Computed values

A surface Hf atom (bonded to 6 O, and to O of the adsorbate; 1.6 Å below the adsorbate-free surface's top heavy atom; one of 2 alike) beside intact adsorbed SiPh(OMe)3 on hydroxylated monoclinic HfO2(-111), with 2.3 terminal OH and 2.3 bridging OH per nm² (coverage 0.76 per nm²) was studied in r²SCAN+rVV10, where its Hf-O bond length (min) equals 2.05 Å, its d_max(Hf–O) equals 2.36 Å and its surface–adsorbate Hf–O bond length equals 2.18 Å.